DFT results

## LaGaSi (P63/mmc)
r2SCAN meta-GGA results
resistivity times mean free path along worst axis: 42.4 ×10⁻¹⁶ Ω m²